compound & space group & system & method & shortest distance between the two La atoms [Å] \\
\hline
LaMo11Ir4 & P1 & distant pair & DFT (r2SCAN) & 4.712 \\
LaZr7Si4 & C2 & middle pair & DFT (r2SCAN) & 3.252 \\
Ba7LaBi2Se4 & P1 & intermediate pair & DFT (r2SCAN) & 4.085 \\